Computed values

PET-OMat-S (machine-learned potential) predicts that ScTlSeS (P2/m) (1 + 1 superlattice) has a bulk elastic modulus of 46 GPa.
PET-MAD-S 1.6+D3(BJ) (machine-learned potential) predicts that MgCdZn2S3Te (Pmm2) (1 + 1 superlattice) has an E$_{f}$ of -1.0 eV/atom.
SevenNet-0+D3(BJ) (machine-learned potential) predicts that a two-dimensional structure of WSSe (bilayer, parallel stacking, S over Se) has an adhesion energy between the two layers of 0.442 J/m2.
DFT-r2SCAN gives ordered Cd$_{0.5}$Zn$_{0.5}$S$_{0.5}$Se$_{0.5}$ (P3m1) an E$_{f}$ of -0.8 eV/atom.